orthorhombic PbTb₂Te₄ [No. 62] by r2SCAN+rVV10 (remark: 4f moments left out) => magnetic moment per atom 0.00 Bohr magnetons per atom
monoclinic Be₈Sn₈BiAs₁₂P₃ [No. 5], (101̄) surface by r2SCAN => specific surface energy 0.80 J m-2
CaAg2S2 [P-3m1] by DD-r2SCANH with spin-orbit coupling => calculated band gap 2.20 eV
La3Ni3Zn [Cmcm] by PBEsol => shear modulus μ 12 GPa, E-modulus 34 GPa